DFT results

| compound | space group | case | theory | result |
|---|---|---|---|---|
| AlGaIn₅P₇ | R3m | +2.4% biaxial strain in the (0001) plane, other dimensions held | DFT (PBEsol) | electron effective mass 0.07 m0 |
| C₃I₃N₃ | R3̄c | at 1.5 GPa | rVV10 | electron effective mass 0.95 m0 |
| Co3Ag2Cu2 | C2/m | - | HSE06 hybrid DFT | average DOS within approximately ±0.2 eV of the Fermi level 0.287 states/eV per atom; degree of spin polarisation around E_F -23.74 %; maximum atom-resolved spin moment 2.240 μB |
| WGe₂ | I4/mmm | +1.2% biaxial strain in the (110) plane | HSE12s | average volume per atom 15 Å³/atom |
| Ga₂Sb₂Se₃Te₃ | P2/m | - | r2SCAN+D3(BJ) | average volume per atom 27 Å³/atom |
| A15 V3Au | Pm-3n | +1% uniaxial strain along [001] | HSE06 hybrid DFT | average DOS within approximately ±0.2 eV of the Fermi level 0.593 states/eV per atom |
| C10H6Te2 | P-1 | -2.4% biaxial strain in the (001) plane | M06-HF | calculated min. direct gap 7.931 eV |
| MnN | I4/mmm | - | PBEsol+SOC | magnetic moment 0.0 μ_B/atom |
| Ti₄PbZnN₂ | P6̄m2 | - | r2SCAN meta-GGA | a 3.099 Å; cell length c 13.50 Å; density 7.278 g cm⁻³; average nearest-neighbour interatomic distance 2.295 Å; minimum distance from Ti to its nearest neighbors 2.086 Å; longest center-to-vertex distance in the Ti coordination polyhedron 2.102 Å |
| PbLaO₂Br | I4mm | - | HSE06 hybrid DFT | calculated min. direct gap 4.190 eV |
| Ge₂MgS₂Te | P3̄m1 | - | r2SCAN meta-GGA | average volume per atom 21 Å³/atom |
| Zn₂Hg₃S₅ | I4̄m2 | - | Stillinger-Weber (force field) | Voigt–Reuss–Hill shear modulus 21.75 GPa; Hill-averaged Young's modulus 59.56 GPa; elastic stiffness c11 121.2 GPa; elastic stiffness c12 50.82 GPa; elastic stiffness c13 60.50 GPa; elastic stiffness c33 97.84 GPa |